[r²SCAN] InGaZnO4 (amorphous), O atom (bonded to 2 Ga and 1 Zn; 3.15 Å from the defect) at interstitial H (charge -1; as H on metal; nearest metals Ga at 1.6 Å, Zn at 1.8 Å, Zn at 2.9 Å, Zn at 3.2 Å and Zn at 3.3 Å) (remark: such values missed their lab check; a learned potential made the glass; the structure isn't a minimum in HSE06; usually not the lowest form at this charge): ¹⁷O quadrupolar coupling constant C_Q = 4.93 MHz, EFG tensor asymmetry = 0.60